Computed values

We ran r2SCAN meta-GGA on Cu2Mn in No. 139 and found that its elastic shear modulus is 42 GPa and its Young's modulus is 115 GPa.
When NiGa2O4 in Imma is calculated with r2SCAN+U+rVV10, the highest magnetic moment on any atom is 1.68 Bohr magnetons, the magnetisation μ_0M is 0.00 T and the energy gain of the FM state over the most stable alternative spin configuration is -6 meV per magnetic atom.
We ran r2SCAN+U+rVV10 on a NaWO2F5(010) slab in No. 42 and found that its ionization potential (IP) is 7.79 eV.
When TaHg4Bi2O4F4 in No. 2 is calculated with r2SCAN+rVV10, the mass per unit volume is 10.56 g/cm^3, the decomposition energy (negative if stable) is 53 meV/atom, the cohesive energy E_c is 3.93 eV per atom and the density of states at the Fermi energy is 0.07 per eV per atom.
When MgBaTe2O7 in No. 40 is calculated with DD-r2SCANH with spin-orbit coupling, the offset of the lowest direct gap above the band gap computed with DD-r²SCANH is 0.02 eV.
When Ir2Pd4Ge in P4/mmm is calculated with r2SCAN meta-GGA, the K_0 is 206 GPa.
When Zn4GaAl in P-6m2 is calculated with r2SCAN meta-GGA, the cell volume per atom is 15.5 Å^3/atom.
We ran Boltzmann equation in PET-MAD, on a structure that the potential relaxed and DFT didn't on BaPb2Sc2S6 in C2/c (temperature: 300) and found that its average phonon thermal conductivity at room temperature from Boltzmann transport with an ML potential is 0.61 W/(m K), its κ_L along the highest-κ_L direction (BTE, MLIP, 300 K) is 0.99 W/(m K), its smallest principal value of the MLIP-based BTE lattice thermal conductivity tensor at room temperature is 0.41 W/(m K), its ratio of largest to smallest principal lattice thermal conductivity at room temperature from the phonon Boltzmann equation with a machine-learnt potential is 2.46, its average lattice thermal conductivity without isotope scattering at room temperature from the Boltzmann transport equation with a machine-learned interatomic potential is 0.61 W/(m K) and its average phonon broadening relative to mode frequency at room temperature from the BTE with a machine-learning force field is 7.66 %.